DFT results

r²SCAN gives a (11-20) slab of trigonal Nb2CuCS2 in P3m1 (10.0 Å thick film) a WF of 4.46 eV.
TASK gives a (11-20) slab of rhombohedral RbSbTe2 in R3m (8.9 Å thick film) an electron affinity χ of 2.14 eV.
HSEsol predicts that monoclinic AsSeCl in P21/m has a calculated minimum direct band gap of 1.514 eV.
HISS predicts that a (10-10) slab of hexagonal Ba2Mg6Sn3 in P-62m (15.1 Å thick film) has a calculated energy band gap of 0.00 eV.
GGA-PBEsol gives a (010) slab of orthorhombic Sr2IrAuIn4 in Amm2 (9.0 Å thick film) a WF of 3.54 eV.
MACE-MPA-0 (machine-learned potential) predicts that Ti2Co3NiAl10 in Amm2 has a G_H of 84.70 GPa, a Young's modulus E in the Hill approximation of 208.5 GPa, a highest Γ-point phonon frequency of the simulation cell of 397.6 1/cm, an E_mix (ref. TiNi2Al5 and TiCo2Al5, both I4/mmm) of -1.611 meV/atom, a Hill-averaged Poisson ratio of 0.231 and a longitudinal wave velocity of the polycrystalline aggregate of 7.312 km s⁻¹.
GGA-PBEsol gives V3NiPt in Cmcm an average volume per atom of 12.8 Å^3/atom.
EAM (force field) gives monoclinic Fe6Co2PdPtNi2 in Cm a G_H of 42.36 GPa, a Young's modulus E in the Hill approximation of 116.0 GPa, a highest Γ-point phonon frequency of the simulation cell of 282.0 1/cm, an E_mix (ref. Fe3CoPtNi and Fe3CoPdNi, both Amm2) of 6.587 meV/atom, a Hill-averaged Poisson ratio of 0.369 and a longitudinal wave velocity of the polycrystalline aggregate of 4.476 km s⁻¹.
HSE predicts that a neutral B interstitial in TaTi2C2Si in P-3m1 (48-atom cell, from the pure elements) (remark: doubtful: it includes the strain energy of another functional's geometry) has a formation enthalpy of 1.05 eV.
GGA-PBEsol predicts that a (100) slab of tetragonal CoAgAl2 in I-4m2 (7.3 Å thick film) has an electronic DOS in a window of about ±0.2 eV centered on the Fermi energy of 0.624 states/eV per atom.
r²SCAN gives a neutral Sc monovacancy in rhombohedral Sc3IrO6 in R-3 (40-atom simulation cell) a mean outward relaxation of the nearest neighbours around the defect of 0.217 Å and a maximum displacement of a host atom from its unrelaxed position of 0.377 Å.
vdW-DF-cx gives Bi at the Sn position in kesterite Cu2ZnSnSe4 in I-4 (sublattice concentration 1/4) (remark: doubtful: it includes the strain energy of another functional's geometry) a substitutional energy of 0.86 eV.
GFN1-xTB (tight binding) predicts that monoclinic Ga3Al5P5As3 in Cm has a G_H of 34.98 GPa, a Young's modulus E in the Hill approximation of 89.26 GPa, a Hill-averaged Poisson ratio of 0.276 and a calculated Vickers hardness (empirical relation) of 5.282 GPa.
HSE gives a neutral Mg monovacancy (next to 3 Ga, 3 In and 8 Mg) in trigonal Mg7In2Ga in P3m1 (40-atom simulation cell) an electronic DOS in a window of about ±0.4 eV centered on the Fermi energy of 0.310 states/eV per atom.
r²SCAN predicts that a neutral O monovacancy in trigonal Hf6O in P-31m (28-atom simulation cell) has a mean outward relaxation of the nearest neighbours around the defect of 0.002 Å and a maximum displacement of a host atom from its unrelaxed position of 0.012 Å.
HSE12 predicts that the (100) surface of Ti2MoAl3 in Cmmm (4.1 Å film) has an electronic DOS in a window of about ±0.2 eV centered on the Fermi energy of 0.425 states/eV per atom.
GGA-PBEsol gives a neutral Sn self-interstitial in monoclinic Sn4AsTe2S in P2/m (32-site supercell, all Δμ = 0 relative to the elemental phases) a formation enthalpy of 1.40 eV.
PBEsol+D3(BJ) predicts that LiOH in P4/nmm has a calculated widest band gap in the vicinity of the Fermi level of 4.250 eV and a calculated gap between the highest occupied and lowest unoccupied levels of 4.250 eV.
GGA-PBEsol predicts that a (100) slab of monoclinic Sc5GeSe5 in C2/m (5.7 Å thick film) has an electronic DOS in a window of about ±0.2 eV centered on the Fermi energy of 0.432 states/eV per atom.
r²SCAN+rVV10 gives orthorhombic ZnAg4 in Immm an electronic DOS in a window of about ±0.4 eV centered on the Fermi energy of 0.265 states/eV per atom.
rev-vdW-DF2 predicts that a neutral C monovacancy (next to 2 Nb, 3 Ta and 1 V) in monoclinic Ta3NbV2C3 in Cm (27-atom simulation cell) has an electronic DOS in a window of about ±0.4 eV centered on the Fermi energy of 0.572 states/eV per atom.
PET-OMat-S (machine-learned potential) gives Ag at the Rh position in cubic MgFeRhPt in F-43m (sublattice concentration 1/8) a substitutional energy of 0.90 eV.
GGA-PBEsol predicts that Cr substituting for Mo (next to 2 Mo, 4 Nb and 2 Ti) in TiNb2Mo5 in I4/mmm (10% Cr) (remark: doubtful: the k-mesh, or the interpolation on it, may be too coarse) has an electronic DOS in a window of about ±0.4 eV centered on the Fermi energy of 0.810 states/eV per atom.
HSE gives monoclinic RbSnCl3 in P21/m a calculated minimum direct band gap of 3.904 eV.